Q: What does r²SCAN+rVV10 and r²SCAN give for Sb3AsS6 (space group Cmc2_1)?
A: The wavenumber ν̃ of the most intense IR line is 259 1/cm, the infrared intensity IIR of the strongest IR-active phonon is 1423 km/mol, the total intensity of the IR-active modes is 4420 km/mol and the largest ωLO among the polar modes is 376 1/cm.

Task: estimate the DFT (r2SCAN) result for the cesium aluminum oxide Cs3AlO3 (space group P2_1/c).
Answer: wavenumber ν̃ of the most intense IR line 735 1/cm, infrared intensity IIR of the strongest IR-active phonon 656 km/mol, total intensity of the IR-active modes 3032 km/mol and largest ωLO among the polar modes 781 1/cm

Task: estimate the r²SCAN+U+rVV10 and HSE06 result for Tl2Mn(SO4)2·6H2O (space group P2_1/c).
Answer: wavenumber ν̃ of the most intense IR line 3250 1/cm, infrared intensity IIR of the strongest IR-active phonon 3932 km/mol, total intensity of the IR-active modes 30841 km/mol and largest ωLO among the polar modes 3508 1/cm

Task: estimate the DFT (r2SCAN) result for ZnBeSi2P4 (space group I-4).
Answer: wavenumber ν̃ of the most intense IR line 534 1/cm, infrared intensity IIR of the strongest IR-active phonon 1328 km/mol, total intensity of the IR-active modes 2742 km/mol and largest ωLO among the polar modes 575 1/cm